CHOH(ads) → CH(ads) + OH(ads) on Mo(110) / optB88-vdW//rev-vdW-DF2 (remark: the same calculation in rev-vdW-DF2 missed its lab check) / reaction barrier measured from the adsorbed reactant: 0.16 eV
the reaction CH2* → CH* + H* on Si/Ti-terminated C54-TiSi2(131) (axes a < b < c) / rev-vdW-DF2 (remark: this method missed its lab check) / reaction barrier measured from the adsorbed reactant: 0.80 eV
decomposition of adsorbed SiClF3 to adsorbed SiClF2 and adsorbed F on the silicon-terminated (10-11) face of hexagonal MoSi2 / optB88-vdW//rev-vdW-DF2 (remark: the same calculation in rev-vdW-DF2 missed its lab check) / reaction barrier measured from the adsorbed reactant: 0.95 eV / transition-state energy relative to the gas-phase reactant: 0.58 eV
the reaction cyclo[CH2CH2CH2CH2CH2CH2]* → cyclo[CH2CH2CH2CH2CH2CH]* + H* on Co(0001) / r²SCAN+rVV10//rev-vdW-DF2 (remark: the same calculation in rev-vdW-DF2 missed its lab check) / reaction barrier measured from the adsorbed reactant: 0.91 eV / transition-state energy relative to the gas-phase reactant: 0.22 eV
the reaction O2* → 2 O* on Ru(0001) precovered with 1.3 chd per nm², 1.59 nm² cell, chd: 1,3-cyclohexadiene / RPBE//rev-vdW-DF2 (remark: an adsorbed state may be short-lived; the search may have missed a lower arrangement of the layer; the saddle is mainly another motion than the bond's breaking) / reaction barrier measured from the adsorbed reactant: 0.01 eV
dissociation of adsorbed SiF2CH3 into adsorbed CH3 and SiF2 on the Si-terminated TaSi2(10-12) surface / r²SCAN+rVV10//rev-vdW-DF2 (remark: the same calculation in rev-vdW-DF2 missed its lab check) / reaction barrier measured from the adsorbed reactant: 0.67 eV
dissociation IrO(Me-amd)* → IrO* + Me-amd* on the Ir(111) surface, Me-amd: N,N'-dimethylacetamidinate / RPBE//rev-vdW-DF2 / reaction barrier measured from the adsorbed reactant: 0.13 eV
formation of MoBr2* and NH3* from Mo(NH3)Br2* on the Mo/N-terminated (001) facet of β-phase Mo2N / optB88-vdW//rev-vdW-DF2 (remark: the same calculation in rev-vdW-DF2 missed its lab check) / reaction barrier measured from the adsorbed reactant: 0.93 eV
H atom transfer from adsorbed CH3CH2C to the Si-terminated NiSi2(111) surface, leaving CH3CHC* / r²SCAN+rVV10//rev-vdW-DF2 (remark: the same calculation in rev-vdW-DF2 missed its lab check) / reaction barrier measured from the adsorbed reactant: 0.79 eV
reaction Rh(acac)3* → Rh(CH3C(O)CHC(CH2)O)(acac)2* + H* on Rh(111) precovered with 5.7 CO per nm², 1.57 nm² cell, acac: acetylacetonate / optB88-vdW//rev-vdW-DF2 (remark: the same calculation in rev-vdW-DF2 missed its lab check on clean surfaces' barriers) / reaction barrier measured from the adsorbed reactant: 0.46 eV / ΔE_TS relative to the clean surface (gas-phase reference for both): -0.22 eV
hydrogen transfer to the surface (CH2* → CH* + H*) on Si-terminated CoSi2(111) with an initial Si adatom density of 16.1 nm⁻², surface cell area 1.12 nm² / r²SCAN+rVV10//rev-vdW-DF2 (remark: the same calculation in rev-vdW-DF2 missed its lab check on clean surfaces' barriers) / reaction barrier measured from the adsorbed reactant: 1.80 eV / reverse activation barrier from the separately adsorbed products: 1.29 eV / ΔE_TS relative to the clean surface (gas-phase reference for both): 0.66 eV
decomposition of chemisorbed or physisorbed SiCl2F to surface-bound SiCl2 and F on Ni/Si-terminated NiSi(111) / r²SCAN+rVV10//rev-vdW-DF2 (remark: the same calculation in rev-vdW-DF2 missed its lab check) / reaction barrier measured from the adsorbed reactant: 0.66 eV